First-principles data

an O vacancy with added 2 H near the interface of amorphous HfO2 on amorphous In2O3, 1.3 Å into the amorphous In2O3 from interface 1 | r2SCAN meta-GGA (remark: one site in one model; shallow levels aren't counted; the passivant doesn't stay bonded at the defect; a nearby site is lower; a lower state of another sort isn't counted) | stable charge state q for any EF in the a-In2O3 gap 4 e